DFT results

r2SCAN ΔSCF on r2SCAN+rVV10 geometries predicts that a C atom (in C2H6N; bonded to 3 H and N; C-N 1.46 Å; one of 2 alike) of reacted Sn(NMe2)4 (split into C4H12N2Sn (with no bond to the surface), C2H6N (on Si) and C3H9N (with CH3 from the slab, with no bond to the surface)) on α-cristobalite SiO<sub>2</sub>(101) surface with 2.4 OSi(CH3)3 and 2.4 OH groups per nm² (adsorption density 0.61 nm⁻²) (remark: its lab check passed, but had no case like this; one of several forms of this termination; other products may be lower) has a core-level C 1s binding energy (from the vacuum level of the adsorbate-free surface, calibrated to one measured line) of 290.71 eV. HSE06 ΔSCF on r2SCAN+rVV10 geometries gives a C atom (in C10H24N3W; bonded to 3 H and C; one of 6 alike) of the adsorbed product of the step N-H* + W(NtBu)2(NMe2)2 → N-W(NtBu)2(NMe2)* + HNMe2 on β-Si<sub>3</sub>N<sub>4</sub>(0001) termination carrying 6.0 NH<sub>2</sub> + 6.0 NH per nm² (adsorption density 0.67 nm⁻²) (remark: its lab check passed, but had no case like this; the product may have lower forms) a core-level C 1s binding energy (from the vacuum level of the adsorbate-free surface, calibrated to one measured line) of 289.06 eV. RPBE ΔSCF on r2SCAN+rVV10 geometries predicts that a C atom (bonded to 2 H, N and C) of intact adsorbed HNEtMe on pristine NiAl (110) facet (adsorption density 1.08 nm⁻²) (remark: its lab check passed, but had no case like this; the hole is probably overscreened in this small cell) has a core-level C 1s binding energy (from the Fermi level, calibrated to one measured line) of 286.07 eV. PBEsol ΔSCF on r2SCAN+rVV10 geometries gives a C atom (bonded to 3 H and C; one of 2 alike) of gaseous 1-dimethylamino-2-methyl-2-propanol (Hdmamp) (single molecule in vacuum) a core-level C 1s binding energy (from the vacuum level, calibrated to one measured line) of 290.34 eV and a core-level C 1s binding-energy shift (relative to C bonded to 4 H in gaseous CH4) of -0.50 eV.